Simulation summary

Q: What does rev-vdW-DF2 give for orthorhombic ordered W₀.₅Mo₀.₅S₀.₅Te₁.₅ (space group Pmc2₁) (+2% biaxial strain parallel to (001))?
A: The maximum distance from Te to its first-shell neighbors is 2.758 Å and the strain perpendicular to the (001) plane is -1.042 %.

Task: estimate the PBE+D3(BJ) result for orthorhombic ordered MoS₁.₅Te₀.₅ (space group Imm2).
Answer: maximum distance from Te to its first-shell neighbors 2.695 Å